Calculated properties

GFN1-xTB (tight binding) run on Ga2AlP2As (space group P3m1), ε_biax = -1.2% in the (0001) plane finished: E_strain = 2.982 meV per atom, average in-plane stress (σxx + σyy)/2 (tensile > 0) = -1.802 GPa
PBEsol run on NaOH (space group R3m), +0.75% shear strain between [0001] and [11-20] finished: E_strain = 0.039 meV per atom, shearing stress (τ) = 0.183 GPa
GFN1-xTB (tight binding) run on Ti9Nb (space group P-6m2), under uniaxial strain of -3% in the [0001] direction finished: E_strain = 8.517 meV per atom, uniaxial stress σ (positive in tension) = -5.806 GPa
PET-OMat-S+D3(BJ) (machine-learned potential) run on Bi5SbSe2Te7 (space group P3m1), +1% biaxial strain parallel to (0001), zero out-of-plane strain finished: E_strain = 1.777 meV per atom, average in-plane stress (σxx + σyy)/2 (tensile > 0) = 0.864 GPa
LDA run on 1T-hafnium(IV) sulfide (space group P-3m1), applied [1-100]–[0001] shear of +2.25% finished: E_strain = 0.400 meV per atom, shearing stress (τ) = 0.267 GPa
MACE-MPA-0 (machine-learned potential) run on CoNiGe2 (space group Pmc21), under uniaxial strain of -0.5% in the [010] direction finished: E_strain = 0.093 meV per atom, uniaxial stress σ (positive in tension) = -0.449 GPa
SevenNet-l3i5 (machine-learned potential) run on ordered Hf0.5Zr0.5GeO4 (space group I-4), ε_biax = +1.5% in the (100) plane finished: E_strain = 4.867 meV per atom, average in-plane stress (σxx + σyy)/2 (tensile > 0) = 4.797 GPa
PET-OMat-S (machine-learned potential) run on Pt3Ni5Si4 (space group P3m1), +0.75% biaxial strain in the (10-10) plane finished: E_strain = 0.891 meV per atom, average in-plane stress (σxx + σyy)/2 (tensile > 0) = 1.457 GPa
AM05 run on ScAl2N3 (space group P3m1), +1% biaxial strain in the (0001) plane finished: E_strain = 2.795 meV per atom, average in-plane stress (σxx + σyy)/2 (tensile > 0) = 3.632 GPa
SevenNet-0 (machine-learned potential) run on Ti4VCrC4 (space group C2/m), ε_biax = -2.4% in the (001) plane finished: E_strain = 15.83 meV per atom, average in-plane stress (σxx + σyy)/2 (tensile > 0) = -9.373 GPa
PBEsol run on rhombohedral elemental bismuth, +1.5% biaxial strain parallel to (0001), zero out-of-plane strain finished: E_strain = 4.555 meV per atom, average in-plane stress (σxx + σyy)/2 (tensile > 0) = 1.528 GPa
PET-OMat-S+D3(BJ) (machine-learned potential) run on orthorhombic SiSe2 (space group Ibam), +3% biaxial strain in the (100) plane, other dimensions held finished: E_strain = 8.392 meV per atom, average in-plane stress (σxx + σyy)/2 (tensile > 0) = 1.528 GPa
PBEsol run on SrFeCO2 (space group P4/mmm), +2.4% biaxial strain parallel to (100), zero out-of-plane strain (remark: doubtful) finished: E_strain = 13.49 meV per atom
RPBE run on rock-salt ScN (space group Fm-3m), +2% uniaxial strain along [001] finished: E_strain = 4.021 meV per atom, uniaxial stress σ (positive in tension) = 5.481 GPa
GFN1-xTB (tight binding) run on Co2PtNiSi4 (space group Pm), applied [100]–[010] shear of +2.25% (remark: doubtful: it relaxed to a cell whose proportions differ from the given one's by over 8%) finished: E_strain = 1.123 meV per atom, shearing stress (τ) = 1.173 GPa
PBEsol run on CsGaTe2 (space group C2/c), ε_biax = -3% in the (010) plane finished: E_strain = 7.407 meV per atom, average in-plane stress (σxx + σyy)/2 (tensile > 0) = -1.033 GPa
rev-vdW-DF2 run on WMoSTe3 (space group Imm2), -1% biaxial strain in the (010) plane finished: E_strain = 2.787 meV per atom, average in-plane stress (σxx + σyy)/2 (tensile > 0) = -1.751 GPa
PET-MAD-S 1.6 (machine-learned potential) run on Li4ScNbN4 (space group P2/m), under uniaxial strain of -3% in the [100] direction finished: E_strain = 5.598 meV per atom, uniaxial stress σ (positive in tension) = -6.593 GPa
r2SCAN+D3(BJ)-ATM run on β-H2CdO2, -1.5% uniaxial deformation along [0001], cell otherwise fixed finished: E_strain = 0.423 meV per atom, uniaxial stress σ (positive in tension) = -0.945 GPa
PBE run on wurtzite indium mononitride, ε_biax = -3% in the (10-10) plane finished: E_strain = 19.32 meV per atom, average in-plane stress (σxx + σyy)/2 (tensile > 0) = -6.377 GPa
PBEsol run on PbSnSeTe (space group P4/mmm), ε_biax = +1.5% in the (001) plane finished: E_strain = 5.336 meV per atom, average in-plane stress (σxx + σyy)/2 (tensile > 0) = 1.866 GPa
SevenNet-0 (machine-learned potential) run on Li4CaCdGe2 (space group R-3m), ε_biax = +2% in the (0001) plane finished: E_strain = 3.140 meV per atom, average in-plane stress (σxx + σyy)/2 (tensile > 0) = 1.348 GPa
PBE run on GaAlN2 (space group P3m1), +3.6% biaxial strain in the (0001) plane, other dimensions held finished: E_strain = 38.51 meV per atom, average in-plane stress (σxx + σyy)/2 (tensile > 0) = 14.42 GPa
PET-OMAD-S (machine-learned potential) run on ZrMoN2 (space group P-6m2), +1% biaxial strain in the (0001) plane, other dimensions held finished: E_strain = 4.004 meV per atom, average in-plane stress (σxx + σyy)/2 (tensile > 0) = 5.865 GPa